formula & space group & case & functional & remark & result \\
\hline
Hf2ZrTa3N6 & P3m1 & phosphorus dopant on a nitrogen site (P_N) (site 6 of 6), 1 of 24 replaced & DFT (r2SCAN) & - & density of states within about 0.4 eV of the Fermi level 0.284 states/eV per atom \\
BaCr2As2 & I4/mmm & (101) surface, 3.8 Å film & DFT-PBE & not the ground state; doubtful: it includes the strain energy of another functional's geometry & surface energy 0.87 J/m² \\
(11-20)-oriented SnCdTe2 surface & R-3m & film thickness 6.5 Å & WC & - & density of states within about 0.2 eV of the Fermi level 0.339 states/eV per atom \\
TiAl & P-6m2 & (11-20) surface, 5.8 Å film & EAM (force field) & - & surface energy 1.26 J/m² \\
Zr2CN & C2/m & - & DFT-PBE & doubtful: it includes the strain energy of another functional's geometry & formation energy -1.23 eV per atom \\
(010)-oriented SrCaSi surface & Pnma & film thickness 9.8 Å & HSE06@PBE & - & computed smallest direct gap 0.717 eV \\
RuNiAl3 & I4mm & neutral antisite ruthenium on the nickel sublattice (Ru_Ni), cell size N_atoms = 25 & DFT-PBEsol & - & density of states within about 0.4 eV of the Fermi level 0.311 states/eV per atom \\
In2AlAs3 & I-4m2 & Hg substituting for Al, 1 in 5 & DFT (LDA) & doubtful: it includes the strain energy of another functional's geometry & substitution energy 1.64 eV \\